Sr6AlGaN6 [P-6] by r²SCAN => a-axis length 7.585 angstrom, c 5.389 angstrom
SnGeSe4 [P2/m] by PBE+D3(BJ) (remark: doubtful) => near-Fermi-level density of states (DOS, window half-width ≈ 0.2 eV) 0.135 states/eV per atom